Compound & Symmetry & Case & Functional & Remark & Result \\
\hline
N7Nb3Ta4 & P-6m2 & carbon-on-nitrogen substitution (site 4 of 4), 3.57% C-doped & HSEsol & - & calculated occupied-unoccupied gap 0.000 eV \\
monoclinic CaGe2O5 & - & phosphorus-on-germanium substitution (6-fold site), site fraction 1/8 & HSE & - & calculated occupied-unoccupied gap 0.000 eV \\
FKSe2Zr & P21/m & - & HSE & - & calculated E_g 1.90 eV \\
ε-iron monosilicide & - & tin-on-iron substitution, 12.5% Sn-doped & r2SCANh & - & calculated occupied-unoccupied gap 0.000 eV; net magnetic moment of the simulation cell (spin only) 2 Bohr magnetons; largest on-site spin moment 0.571 Bohr magnetons \\
CoNi9Zr2 & P4/mmm & neutral nickel-site vacancy (site 1 of 4), 48 atoms per supercell & r²SCAN & - & mean outward relaxation of the nearest neighbours around the defect -0.040 angstrom; largest host-atom relaxation distance 0.069 angstrom \\
ordered HfSi0.5Ge0.5O4 & I-4m2 & - & HSE & - & m_e* 0.56 m_e \\
LaZrN2 & R-3m & neutral C interstitial, 28-atom cell & HSE & - & density of electronic states g(E) within roughly 0.4 eV on either side of the Fermi level 0.206 states/eV per atom \\
Ag5Cu4 & C2/m & nickel-on-silver substitution (site 2 of 3), site fraction 1/20 & HSE & doubtful: it includes the strain energy of another functional's geometry & substitution energy E_sub 0.71 eV \\
GaAl2P2As & Cm & neutral Ga interstitial, 36-atom cell & WC & - & calculated maximum gap around the Fermi energy 1.141 eV; calculated occupied-unoccupied gap 0.000 eV \\
Co2Rh & P4/nmm & - & r²SCAN & - & magnetization M 1.48 μ_B/atom \\
Al6FeGa2 & P-62m & (10-10) slab, film 18.2 angstroms in thickness & WC & - & WF 4.26 eV \\
ordered Mg0.5Hg0.5Se & Cm & (0 1 0) slab, film 8.6 angstroms in thickness & HSE & - & calculated direct band gap 2.311 eV \\